Computed values

Task: estimate the rev-vdW-DF2 result for B diffusing outward at the hexagonal MoSi2(10-11) surface with Si termination (absorbed B (up to 2.15 Å deep) to adsorbed, each in its lowest-energy site, 1.4 atoms/nm²) (remark: not checked against measurements; not the effective barrier, as the route passes a lower minimum that would trap the atom).
Answer: saddle-point energy relative to the initial site, ZPE not included 0.76 eV

Q: What does RPBE on rescaled rev-vdW-DF2 geometries give for near-surface O out-diffusion in C54-TiSi2(111) (Si-terminated) (axes a < b < c, the most weakly bound atom of an adsorbed layer of 4.4 O atoms/nm² (3 per cell), with the others left on the surface, from its most stable site 2.15 to 4.3 Å deep to that up to 2.15 Å deep) (remark: not checked against measurements; the clean surface is partly reconstructed; not the effective barrier, as the route passes a lower minimum that would trap the atom)?
A: The saddle-point energy relative to the initial site, ZPE not included is 0.45 eV.

Task: estimate the BEEF-vdW on rescaled rev-vdW-DF2 geometries result for O diffusion away from the bulk at the Si-terminated Mo3Si(110) surface (O areal density 1.5 nm⁻², from the energetically preferred site 2.15–4.3 Å below the surface to that in the top 2.15 Å) (remark: not checked against measurements; not the effective barrier, as the route passes a lower minimum that would trap the atom).
Answer: saddle-point energy relative to the initial site, ZPE not included 0.52 eV

Task: estimate the RPBE on rescaled rev-vdW-DF2 geometries result for diffusion of subsurface F toward the W(110) surface (10.5 fluorine adatoms per square nanometer (6 per cell), all left on the surface but the most weakly bound, which reaches its best buried site no deeper than 2.15 Å from its best site 2.15 to 4.3 Å down) (remark: not checked against measurements; the saddle leads to a state with another adatom moved; not the effective barrier, as the route passes a lower minimum that would trap the atom).
Answer: saddle-point energy relative to the initial site, ZPE not included 0.66 eV